* PtCo$_{7}$Ge$_{7}$Si (Cm): r2SCAN+rVV10 DOS near E$_{F}$ (about ±0.4 eV) 0.502 states/eV per atom